Calculated properties

At the HSE06+D3 level, monoclinic Hg2(SH)SCl (P21/m) shows a magnetic moment of 0.00 μ_B/atom. At the r2SCAN level, tetragonal NaPb (P4/mmm) shows a G-modulus of 16 GPa and a Young's modulus (Y) of 40 GPa. According to PBEsol, cubic ScTa3C3 (I4132) has a G-modulus of 148 GPa and a Young's modulus (Y) of 367 GPa. At the r2SCAN level, the (331) surface of ZrNiSb (F-43m) (no spin) shows a surface formation energy of 1.19 J m-2.